Simulation summary

When spinel cadmium thioaluminate (Fd-3m) is calculated with GGA-PBE, the E_form is -0.95 eV per atom.
We ran PET-OMAD-S (machine-learned potential) on Sr5As3H (P63/mcm) and found that its E_form is -1.08 eV per atom.
When BrLaS4Sc2 (P4/mmm) is calculated with GGA-PBEsol, the lattice parameter along the a axis is 4.771 angstrom, the cell parameter along the c axis is 10.04 angstrom, the calculated density is 3.175 g/cm^3 and the avg. NN distance rNN is 2.557 angstrom.
When BiFe2O6Ti (R3) is calculated with GGA-PBE, the net magnetization is 0.01 Bohr magnetons per atom.
When Mg2CdSn5Se8 (Pm) is calculated with r²SCAN, the hole conductivity effective mass (directional harmonic mean) is 1.014 m₀.
When Ge2Si2Ti3W (Pm) is calculated with PET-OMat-S (machine-learned potential) (remark: without LO-TO splitting), the highest-frequency Γ mode without LO–TO splitting is 393 cm⁻¹.
We ran r²SCAN on KBi2 (Fd-3m) (+3.6% biaxial strain in the (001) plane, other dimensions held) (remark: doubtful: the k-mesh, or the interpolation on it, may be too coarse) and found that its E_strained − E_unstrained is 16.79 meV/atom and its average in-plane stress (σxx + σyy)/2 (tensile > 0) is 1.965 GPa.
We ran GGA-PBEsol on tetragonal sodium niobate (P4/mbm) (remark: doubtful) and found that its wavenumber of the lowest-lying optical phonon at the Brillouin zone centre (negative if imaginary) is -155.9 cm⁻¹.
When BaCuSnTe4 (I-4) is calculated with GGA-PBEsol, the N(E) within ~0.2 eV of EF is 0.597 states/eV per atom.
We ran GGA-PBE on NaBiSn2O6 (P4mm) and found that its volume is 14.0 A^3/atom.
When B4FeNiW4 (C2/m) is calculated with MACE-MPA-0 (machine-learned potential), the wavenumber of the lowest-lying optical phonon at the Brillouin zone centre (negative if imaginary) is 112.9 cm⁻¹.
We ran r2SCAN+rVV10 on TiSnAs2Te2 (Imm2) and found that its calculated band gap is 0.00 eV.
When Co3Cu3FeNb (P-4m2) is calculated with GGA-PBE, the net magnetization is 0.56 Bohr magnetons per atom.
We ran GGA-PBEsol on CaPb3Se2S2 (P4/mmm) and found that its calculated density is 6.952 g/cm^3, its avg. NN distance rNN is 2.975 angstrom, its lattice parameter along the a axis is 5.950 angstrom, its cell parameter along the c axis is 5.963 angstrom and its mean distance d_avg of the 6 nearest atoms from the Pb site is 2.977 angstrom.
We ran GGA-PBE on monoclinic Ga2S3 (Cc) (+4.5% shear strain between [100] and [010]) and found that its E_strained − E_unstrained is 2.838 meV/atom and its σ_shear is 0.877 GPa.
When GeHfSiTi (Pmma) is calculated with MACE-MPA-0 (machine-learned potential) (remark: doubtful), the bulk modulus is 127 GPa.